Computed values

r2SCAN+rVV10//rev-vdW-DF2 gives CCCHCHCHCC(ads) → CCCHCCHCC(ads) + H(ads) on the Ru(10-15) surface (remark: the same calculation in rev-vdW-DF2 missed its lab check) a forward activation barrier from the adsorbed reactant of 1.25 eV.
r2SCAN+rVV10//rev-vdW-DF2 predicts that the reaction Mo((CH3)3CN)2(N(CH3)2)* → Mo((CH3)3CN)2* + N(CH3)2* on Mo(111) (remark: the same calculation in rev-vdW-DF2 missed its lab check) has a forward activation barrier from the adsorbed reactant of 0.09 eV.